Formula  Symmetry  System  Method  Remark  Result
missing N atom near the interface of a Si$_2$N$_2$O film on Si(001)  -  4.3 Å into the amorphous Si2N2O from interface 1, at a site bonded to 3 Si  hybrid DFT (HSE06)  one site in one model  net spin moment (charge state -1) 0.00 μB; shortest distance across the vacancy, Si-Si (charge state -1) 2.30 Å
zinc-blende gallium(III) antimonide  -  Al$_{\mathrm{i}}$ center, charge +1, no free-carrier scattering, 1e20 defects/cm³, 300 K, relaxation-time approximation  r²SCAN + T-matrix and Boltzmann transport  this method missed its lab check on dopants that give free carriers; the defect's scattering is probably a little low  phonon frequency (below which 50% of the heat is carried) 1.0 THz; phonon mean free path (below which 50% of the heat is carried) 540 nm
hydroxylated monoclinic HfO$_2$($\bar{1}$11) surface (2.3 terminal OH/nm², 2.3 bridging OH/nm²)  -  Ti atom (in C6H15O3Ti; bonded to 3 O, and to 2 O of the surface) of the adsorbed product of the step O-Ti(OiPr)3* + H2O → O-Ti(OH)(OiPr)2* + iPrOH (earlier: Ti(OiPr)4 binds at O-H and loses OiPr as iPrOH), coverage 0.76 per nm²  PBEsol ΔSCF on r²SCAN+rVV10 geometries  not checked against measurements; the product may have lower forms; less sure for a transition metal in a compound  core-level Ti 2p3/2 binding-energy shift (relative to Ti bonded to 4 O in gaseous Ti(OiPr)4) 0.18 eV
CH$_3$OH* → CH$_2$OH* + H* on Mo(110) already carrying 7.1 × 10¹⁴ CO/cm²  -  1.12 nm² cell  harmonic transition-state theory on optB88-vdW//rev-vdW-DF2  the same calculation in rev-vdW-DF2 missed its lab check on clean surfaces' barriers  log10 of the forward rate constant in s⁻¹ (200 °C) 4.3; log10 of the forward rate constant in s⁻¹ (300 °C) 5.7; log10 of the forward rate constant in s⁻¹ (400 °C) 6.6; log10 of the backward rate constant in s⁻¹ (300 °C, per site at unit coverages) 5.7
In-Ga-O in the amorphous phase (In:Ga at. ratio 1:5)  -  Ga atom (with a share of the trapped electrons; neighbours O at 1.89, 1.89 and 1.91 Å; nearest metal In at 2.58 Å; 3.81 Å from the defect) at an O vacancy holding one H (charge -1; as H on metal; the missing O was bonded to 3 Ga; nearest metals Ga at 1.7 Å, Ga at 1.8 Å, Ga at 2.2 Å, In at 3.2 Å and Ga at 3.4 Å)  LAK on r²SCAN geometries  such values missed their lab check; a learned potential made the glass; metals trap two of the electrons, and in HSE06 such forms are almost never as stable as charge +1  quadrupole coupling C_Q of ⁷¹Ga -21.4 MHz; field-gradient asymmetry η 0.22
non-crystalline In–Ga–Zn oxide with [In]:[Ga]:[Zn] = 1:4:1  -  O atom (bonded to 3 Ga at 1.82 to 1.93 Å), defect-free, quenched sample 8  HSE06 on r²SCAN geometries  such values missed their lab check; a learned potential made the glass  quadrupole coupling C_Q of ¹⁷O 4.96 MHz
Ga-Zn-O in the amorphous phase (Ga:Zn at. ratio 5:1)  -  O vacancy holding one H (charge 0; as H on metal; the missing O was bonded to 3 Ga; nearest metals Ga at 1.6 Å, Ga at 1.7 Å, Ga at 2.3 Å, Ga at 3.3 Å and Ga at 3.4 Å)  HSE06 on r²SCAN geometries  not checked against measurements; a learned potential made the glass; this form is never the stable one in HSE06  standard deviation of the whole ESR pattern from In, Ga and H hyperfine splittings 103.9 mT; standard deviation of the whole ESR pattern from In, Ga and H hyperfine splittings (without the nucleus that adds most) 11.6 mT; participation ratio of the spin (as a share of a cell of about 170 atoms) 0.034
elementary step Si$_3$H$_8$* → SiH$_3$SiH$_2$* + SiH$_3$* on CoSi(100) (Co/Si termination) precovered with 3.4 CH$_2$CHCH$_2$ per nm²  -  1.17 nm² cell  harmonic transition-state theory on r²SCAN+rVV10//rev-vdW-DF2  the same calculation in rev-vdW-DF2 missed its lab check on clean surfaces' barriers; the barrier may be far too high, as the path may not begin at the reactant's lowest pose; the layer rearranges into a higher form than its reference, and a lower one may exist; a lower path, on which other bonds change too, may exist; the slab's lower magnetic state isn't used  log10 of the reaction probability per collision from the gas (300 °C, if the layer doesn't block it) -11.8
rhombohedral LaAlO3  R-3c  F on O's site next to a vacancy of La, in its lowest form at each charge  hybrid DFT (HSE06)  rough, as the host's stress is far from linear; the supercell may bias an open shell's anisotropy; not checked against measurements  transition level above the valence band top at a hydrostatic volume change of -1.5% (0/-1) 0.534 eV; transition level above the valence band top at a hydrostatic volume change of +1.5% (0/-1) 0.550 eV; transition level above the valence band top at +2% biaxial strain in the (001) plane (0/-1) 0.516 eV; transition level above the valence band top at -1% strain under uniaxial stress along [100] in the most favourable orientation (0/-1) 0.434 eV
anatase TiO2 with 1 Y for Ti and 1 V for Ti in 16 formula units  -  lowest arrangement found, stress-free, space group P1  r²SCAN+rVV10  not checked against measurements  shortest lattice constant 3.783 Å; middle lattice constant 3.797 Å; longest lattice constant 9.717 Å; volume per formula unit 34.89 Å³; largest displacement from an ideal site 0.63 Å
H-terminated Si(110) (one H per surface Si atom)  -  etch step H2O2(g) → H2O (near the surface, with no covalent bond to it) + O (on the site's own Si and its neighbour Si), with the surface's Si-Si parted (the first reaction of H2O2 near the Si-Si back bond of (*Si)(*SiH)2SiF), 1.25 nm² cell  rev-vdW-DF2//r²SCAN+rVV10  not checked against measurements  adsorption energy before reaction (negative if bound) -0.26 eV; reaction energy (from the separated reactants to the product) -4.75 eV
dissociation step *CH$_3$C(O)$_2$CHCO → *CH$_3$C(CH)(O)O + *CO on the (100) facet of Ir  -  -  harmonic transition-state theory on RPBE//rev-vdW-DF2  -  log10 of the forward rate constant in s⁻¹ (200 °C) 9.7; log10 of the forward rate constant in s⁻¹ (300 °C) 10.5; log10 of the forward rate constant in s⁻¹ (400 °C) 11.1; log10 of the backward rate constant in s⁻¹ (300 °C, per site at unit coverages) 0.3
tetragonal Os$_2$Al$_3$  I4/mmm  isolated 2.83 nm thick (001) slab, 20 atomic layers, both faces Al-terminated and cut 1.26 Å above the next Os layer  PBEsol on rescaled r²SCAN geometries  this method missed its lab check on elements' work functions  work function 3.29 eV
α-cristobalite SiO$_2$(101) with 4.9 single Si-OH groups per nm²  -  etch step (*NH)2(*O)SiF + HF(g) + NH3(g) → (*NH)(*O)SiF2···*NH2 + NH3(g) (HF adding across the Si-N back bond, with NH3 as the proton's relay; NH in place of two of the site's O neighbours), 1.63 nm² cell  ωB97M-V//r²SCAN+rVV10  r2SCAN+rVV10 missed its lab check on barriers; a higher saddle may lie on the way; the saddle covers only a later part of the step  activation barrier (from the adsorbed state) 0.57 eV; transition-state energy (relative to the separated reactants) -0.72 eV; overall barrier (largest rise from any state to a later one, desorption included) 0.80 eV
wurtzite aluminium nitride  -  B$_{\mathrm{Al}}$-S$_{\mathrm{N}}$ pair, in its lowest form at each charge  hybrid DFT (HSE06)  not checked against measurements  lowest principal value of the elastic dipole (positive if it expands the crystal) (charge -1, Fermi level at the valence band top) 2.2 eV; middle principal value of the elastic dipole (positive if it expands the crystal) (charge -1, Fermi level at the valence band top) 5.7 eV; highest principal value of the elastic dipole (positive if it expands the crystal) (charge -1, Fermi level at the valence band top) 19.9 eV
wurtzite zinc monoxide  P6$_3$mc  Cu$_{\mathrm{Zn}}$-Si$_{\mathrm{Zn}}$ pair, charge +2, C1 symmetry  PBEsol at r²SCAN's lattice  -  mean distance from Si to 4 O neighbours (for the defect's Si) 1.673 Å
germanium-I  -  C$_{\mathrm{Ge}}$-v$_{\mathrm{Ge}}$ pair, at the measured lattice, charge -3, spin 1/2, about Cs symmetry, nucleus: Ge with 4 Ge at 2.45 Å, 6.43 Å from the atom with the most spin, mean of 3 alike  PBEsol on HSE06 geometries  -  net spin on the atom (in its Voronoi cell) 0.010 electrons
As-on-Ga substitution close to the HfO$_2$/GaAs(110) heterointerface  -  4.9 Å into the GaAs from interface 2, the lower (110) face of GaAs against HfO2, at a site bonded to 4 As  hybrid DFT (HSE06)  one site in one model; this method missed its lab check  effective correlation energy U (charge +1) 0.37 eV; effective correlation energy U (charge 0) 0.94 eV; effective correlation energy U (charge -1) -0.65 eV
bilayer of WSiGeN4 (N-Si-N-W-N-Ge-N from the bottom) sliding from AbBcBbA BaAcAaB to AbBcBbA CbBaBbC stacking  -  sites lettered from the bottom, anions in capitals  rev-vdW-DF2  not checked against measurements; this method probably binds layers somewhat too strongly  interlayer binding energy (in AbBcBbA BaAcAaB stacking) 25.03 meV/Å²; sliding barrier (out of AbBcBbA BaAcAaB stacking) 40.72 meV per unit cell; sliding barrier per area (out of AbBcBbA BaAcAaB stacking) 5.371 meV/Å²; sliding barrier (out of AbBcBbA CbBaBbC stacking) 0.80 meV per unit cell
amorphous HfF4  -  reaction Hf(NMe2)4* → Hf vacancy + Hf(NMe2)4(g) at a top Hf atom (originally bonded to 6 F), 1.39 nm² cell  ωB97M-V//r²SCAN+rVV10  not checked against measurements; a state may be metastable; one site of one small amorphous model  desorption energy of the etch product 2.61 eV
decomposition of adsorbed Ta(CH$_3$O)$_5$(NH$_2$) to adsorbed Ta(CH$_3$O)$_5$(NH) and adsorbed H on the nitrogen-terminated (10$\bar{1}$1) face of ε-TaN  -  -  rev-vdW-DF2  -  N-H distance in the transition state (breaking bond) 1.35 Å; magnitude of the transition state's imaginary frequency (rigid slab) 1409 cm-1; net Bader charge on the adsorbate in the transition state -1.01 e; zero-point correction to the forward barrier -0.17 eV
monoclinic diarsenic triselenide  -  Be$_{\mathrm{As}}$ center, on the 4e site with 3 Se neighbours at a mean 2.42 Å  hybrid DFT (HSE06)  not checked against measurements  transition level above valence band (+1/-1) 0.51 eV; transition level below conduction band (+1/-1) 1.53 eV
sublimation 1/2 Mn2(C9H20N3)2(hmds)2(s) → MnC15H38N4Si2(g) (C9H20N3 has SMILES CCN(CC)C(=[N-])N(CC)CC)  -  molecular crystal, space group P-1, 2 formula units per primitive cell  PBE0-D4//rev-vdW-DF2  the same calculation in rev-vdW-DF2 missed its lab check on differences between like compounds; the crystal's bond lengths may be wrong, to judge by measurements  static sublimation energy (no vibrations) 208.5 kJ/mol; sublimation enthalpy at 298 K (estimated as the static energy minus 2RT) 203.5 kJ/mol
wurtzite ZnO with Na on 8.33% of the cation sites and Sc on 8.33% of the cation sites  -  stress-free, one quasi-random Zn40Na4Sc4O48 cell  DFT (PBEsol)  not checked against measurements  static permittivity perpendicular to c (at fixed strain) 9.54; static permittivity along c (at fixed strain) 11.22